First-principles data

(101) surface of α-cristobalite SiO2 with a single-silanol density of 4.9 nm⁻², C atom (in C6H15O6Si; bonded to 3 H and C; one of 3 alike) of the adsorbed product of the step O-Si(OEt)3* + O3 → O-Si(OEt)2(OCHMe-OOOH)* (earlier: Si(OEt)4 binds at O-H and loses OEt as EtOH), coverage 0.61 per nm² / r2SCAN+rVV10 (remark: the product may have lower forms) / C–H bond length: 1.09 Å / C-C bond distance: 1.51 Å / height z (z = 0 at the top heavy atom of the adsorbate-free surface): 2.2 Å
hydroxylated anatase TiO2(001) surface (4.7 terminal OH/nm²), C atom (bonded to H and 2 C; one of 5 alike) of intact adsorbed aniline, coverage 0.78 per nm² / r2SCAN+rVV10 (remark: the real surface's full reconstruction is left out) / C–H bond length: 1.08 Å / C-C bond distance: 1.39 Å / height z (z = 0 at the top heavy atom of the adsorbate-free surface): 1.4 Å
bare (11-20) face of 4H-SiC, C atom (in CH3; bonded to 3 H, and to Si of the surface) of reacted SiMe3(NMe2) (split into C4H12NSi (on C and Si) and CH3 (on Si)), coverage 0.93 per nm² / r2SCAN+rVV10 (remark: other products may be lower) / C–H bond length: 1.09 Å / C–Si bond length to the surface: 1.88 Å / height z (z = 0 at the top heavy atom of the adsorbate-free surface): 1.7 Å
hydroxylated wurtzite ZnO(0001) (5.6 bridging OH/nm²), C atom (bonded to 3 H and C; one of 2 alike) of intact adsorbed iPrOH, coverage 0.92 per nm² / r2SCAN+rVV10 (remark: the slab has an unscreened polarization field; at best metastable, as a reacted form is lower; a bond of the surface opens) / C–H bond length: 1.09 Å / C-C bond distance: 1.52 Å / height z (z = 0 at the top heavy atom of the adsorbate-free surface): 3.0 Å
bare (111) face of Cu2O, C atom (bonded to 3 H and C) of intact adsorbed EtSH, coverage 0.81 per nm² / r2SCAN+rVV10 (remark: another termination may be more stable; the surface is metastable, as it has a lower form) / C–H bond length: 1.09 Å / C-C bond distance: 1.52 Å / height z (z = 0 at the top heavy atom of the adsorbate-free surface): 2.6 Å
pristine molybdenum (110) substrate, C atom (bonded to 3 H and C; one of 3 alike) of intact adsorbed (3-aminopropyl)triethoxysilane, coverage 0.65 per nm² / r2SCAN+rVV10 / C–H bond length: 1.09 Å / C-C bond distance: 1.50 Å / height z (z = 0 at the top heavy atom of the adsorbate-free surface): 3.9 Å
amorphous HfO2 with 6.7 F per nm², C atom (bonded to 3 H and C; one of 2 alike) of intact adsorbed ZnEt2, coverage 0.84 per nm² / r2SCAN+rVV10 (remark: one small patch, and a learned potential made the glass; the surface is metastable, as it has a lower form; a bond of the surface opens) / C–H bond length: 1.09 Å / C-C bond distance: 1.53 Å / height z (z = 0 at the top heavy atom of the adsorbate-free surface): 0.6 Å
CH3-terminated Si(111) (one CH3 per surface Si atom), surface C atom (bonded to 3 H, and to N of the adsorbate; 2.3 Å above the adsorbate-free surface's top heavy atom) beside reacted N2O (turned into CH3N2O (with CH3 from the slab, on Si)), coverage 0.87 per nm² / r2SCAN+rVV10 (remark: other products may be lower) / C–H bond length: 1.09 Å / r(C_surf–N_ads): 1.46 Å
GaN(10-10), with one F on each top Ga and one H on each top N, C atom (in C3H9Si; bonded to 3 H and Si; one of 3 alike) of reacted SiMe3Cl (split into C3H9FSi (with F from the slab, with no bond to the surface) and Cl (on Ga)), coverage 1.01 per nm² / r2SCAN+rVV10 (remark: other products may be lower) / C–H bond length: 1.09 Å / C–Si bond length: 1.85 Å / height z (z = 0 at the top heavy atom of the adsorbate-free surface): 3.1 Å
Ir(111), with a quarter layer of O in fcc hollows (2×2), C atom (bonded to H and C, and to O of the surface) of intact adsorbed C2H2, coverage 0.98 per nm² / r2SCAN+rVV10 (remark: a bond of the surface opens) / C–H bond length: 1.10 Å / C-C bond distance: 1.42 Å / C–O bond length to the surface: 1.26 Å / height z (z = 0 at the top heavy atom of the adsorbate-free surface): 1.3 Å